{"formula": "Bi3GdO4Cl4", "sg": "Pmm2", "xc": "r2SCAN+D3", "magnetization M [μ_B/atom]": 0.00}
{"formula": "MnV2O6 (manganese(II) metavanadate)", "sg": "P42/mnm", "xc": "r2SCAN+U", "magnetization M [μ_B/atom]": 0.56}
{"formula": "InAg2CsSb2", "sg": "P-3m1", "xc": "r2SCAN+rVV10", "magnetization M [μ_B/atom]": 0.00}
{"formula": "KMn3O6", "sg": "Cmcm", "xc": "DFT (PBE)", "magnetization M [μ_B/atom]": 0.80}
{"formula": "Tl4RbF5", "sg": "I4/m", "xc": "HSEsol", "magnetization M [μ_B/atom]": 0.00}
{"formula": "VSrHO2", "sg": "P4/mmm", "xc": "DFT (r2SCAN)", "magnetization M [μ_B/atom]": 0.00}
{"formula": "NaCaMo2O6", "sg": "Pmc21", "xc": "DFT (r2SCAN)", "magnetization M [μ_B/atom]": 0.00}
{"formula": "CoMn2", "sg": "Pnma", "xc": "DFT (r2SCAN)", "magnetization M [μ_B/atom]": 0.00}
{"formula": "Cr2OS2", "sg": "P4/mmm", "xc": "DFT (PBE)", "magnetization M [μ_B/atom]": 0.00}
{"formula": "V3Ba2Cs2F12", "sg": "P-3", "xc": "r2SCAN+rVV10", "magnetization M [μ_B/atom]": 0.00}
{"formula": "Be4OF6", "sg": "P6mm", "xc": "r2SCAN+rVV10", "magnetization M [μ_B/atom]": 0.00}
{"formula": "GaMgSbTe", "sg": "R3m", "xc": "r2SCAN+rVV10", "magnetization M [μ_B/atom]": 0.00}
{"formula": "Zn8Pt5Ir5Mg2", "sg": "P4/mmm", "xc": "DFT (r2SCAN)", "magnetization M [μ_B/atom]": 0.00}
{"formula": "FeCsF3", "sg": "Cm", "xc": "DFT (r2SCAN)", "magnetization M [μ_B/atom]": 0.00, "experiment": "FeCsF3 (6H, P63/mmc): saturation moment per atom 0.262 μB"}
{"formula": "Co2Ni3Zn4Se9", "sg": "C2", "xc": "DFT (r2SCAN)", "magnetization M [μ_B/atom]": 0.00}
{"formula": "ZrAs2O6F2", "sg": "P-3", "xc": "DFT (r2SCAN)", "magnetization M [μ_B/atom]": 0.00}